Simulation summary

Q: What does DFT (LDA) give for an atomically thin sheet of BiSbS₃ (biaxially strained in plane by +6%) (remark: doubtful: the gap is so narrow that the bands may be inverted)?
A: The CBM effective mass is 0.15 m_e.

Q: What does DFT (PBEsol) give for ordered PbHf₀.₅Ti₀.₅O₃ (space group P4/mmm) (remark: doubtful)?
A: The CBM effective mass is 0.72 m_e.

Q: What does LAK give for ordered In₀.₁₂₅Ga₀.₇₅Al₀.₁₂₅N (space group Cm) ([100] axis strained by +3%, remaining dimensions unchanged)?
A: The CBM effective mass is 0.19 m_e.

Q: What does RPBE give for cubic perovskite SnPbO₃ (space group Pm3̄m)?
A: The CBM effective mass is 0.25 m_e.

Task: estimate the optB88-vdW result for Ti2Pt2GeSi (space group R3m).
Answer: CBM effective mass 0.55 m_e

Q: What does RPBE give for AlSc₅N₆ (space group P2/m) (remark: doubtful: the gap is so narrow that the bands may be inverted)?
A: The CBM effective mass is 0.24 m_e.

Task: estimate the PBEsol+D3(BJ) result for zinc-blende AlP (space group F-43m) (-1.6% biaxial strain in the (001) plane).
Answer: CBM effective mass 0.31 m_e

Q: What does DFT (LDA) give for Ag₃LiH₄F₈ (space group R3̄m) (under 1.5 GPa pressure)?
A: The CBM effective mass is 0.59 m_e.

Task: estimate the DFT (LDA) result for GeSi₂ (space group Cm) ([001] axis strained by +1.5%, remaining dimensions unchanged) (remark: doubtful).
Answer: CBM effective mass 0.29 m_e

Q: What does DFT (PBE) give for TiSi₂O₆ (space group C222) (remark: doubtful)?
A: The CBM effective mass is 3.13 m_e.

Task: estimate the rSCAN result for Ge3Hf3N8 (space group P-6).
Answer: CBM effective mass 0.33 m_e

Task: estimate the TPSS result for an atomically thin sheet of Hf₃Se₅S (biaxially strained in plane by +2.4%).
Answer: CBM effective mass 0.41 m_e

Task: estimate the DFT (LDA) result for polar orthorhombic HfO₂ (space group Pca2₁) ((001)-plane biaxial strain: +2%).
Answer: CBM effective mass 1.75 m_e

Task: estimate the r2SCAN+rVV10 result for ordered InTe₀.₂₅Se₀.₃₇₅S₀.₃₇₅ (space group P3m1).
Answer: CBM effective mass 0.12 m_e

Q: What does DFT (PBEsol) give for NaBiTi2O6 (space group P4mm) (remark: doubtful: it relaxed to a cell whose proportions differ from the given one's by over 8%)?
A: The CBM effective mass is 0.84 m_e.

Q: What does DFT (PBE) give for KLaHf2O6 (space group P4/mmm) (remark: doubtful)?
A: The CBM effective mass is 1.25 m_e.